Computed values

We ran HSE06 on Hf₀.₅Zr₀.₅O₂ (polar orthorhombic, Pca2_1) co-doped with Gd on 3.12% and Ga on 3.12% of cation sites, with charge-compensating vacancies on 1.56% of the O sublattice (zero stress, single Hf₁₅Zr₁₅GdGaO₆₃ SQS, single domain, axis 1 ∥ long axis, axis 3 ∥ P (fluorite reference)) (remark: not checked against measurements) and found that its elastic stiffness coefficient c44 (Voigt notation) is 82 GPa, its elastic stiffness coefficient c55 (Voigt notation) is 71 GPa and its elastic stiffness coefficient c66 (Voigt notation) is 112 GPa.
We ran RPBE//PBE0-D3(BJ) on the gas-phase reaction SiH2F2 → SiF2 + H2 (remark: the same calculation in ωB97M-V missed its lab check on main-group barriers) and found that its ΔH‡ at 298 K for one step is 315.7 kJ/mol.
We ran ωB97M-V//ωB97X-D3(BJ) on CO elimination from gaseous IrH(CO)₂⁺ yielding IrH(CO)⁺ (remark: not checked against measurements) and found that its fragmentation energy at 0 K is 2.17 eV.
When gaseous MoCl5(OMe2) (name: pentachloro(dimethyl ether)molybdenum) is calculated with ωB97X-D3(BJ), the maximum Cl–Mo–O valence angle is 179 degrees.
When an O atom (bonded to 2 Ga and 1 Zn; 2.68 Å from the defect) at interstitial H (charge +1; as a hydroxyl; nearest metals Zn at 2.5 Å, Ga at 2.6 Å, Zn at 2.6 Å, In at 2.6 Å and In at 2.8 Å) in low-density a-InGaZnO₄ (ρ = 4.75 g/cm³) is calculated with HSE06 on r²SCAN geometries (remark: such values missed their lab check; a learned potential made the glass; the sign means little, as η is near 1), the ¹⁷O quadrupolar coupling constant C_Q is 4.77 MHz.
We ran r²SCAN+rVV10 on a shorted capacitor of wurtzite Ga0.67Sc0.33N (0001) between Ti-ended TiN(111) electrodes (8 cation planes thick, ordered alloy with zigzag chains of the rarer cation, rock-salt TiN strained to fit the film, single domain, planes counted from the interface that the polarization points away from) (remark: not checked against measurements; an interface reacted) and found that its N(EF) in cation plane 7 is 0.073 per eV per cation and its N(EF) in cation plane 8 is 0.21 per eV per cation.
We ran HSE06 on r²SCAN geometries on an O atom (bonded to 4 Ga at 1.86 to 2.17 Å) in amorphous In-Ga oxide (In:Ga = 1:5) (defect-free, quenched sample 1) (remark: such values missed their lab check; a learned potential made the glass) and found that its ¹⁷O quadrupolar coupling constant C_Q is -3.03 MHz.
When the reaction PH3(g) + H* → PH2* + H2(g) (exchange with a surface group; the two bonds swap partners) at a surface Si atom on H-covered Si(110) (1.25 nm² cell) is calculated with ωB97M-V//r²SCAN+rVV10 with a CCSD(T) cluster correction (remark: not checked against measurements), the precursor-state adsorption energy before reaction (negative = bound) is -0.17 eV, the E_rxn (separated products vs. separated reactants) is -0.14 eV, the reaction energy to the adsorbed product state, referenced to the separated reactants, before desorption is -0.18 eV and the E_des (product) is 0.04 eV.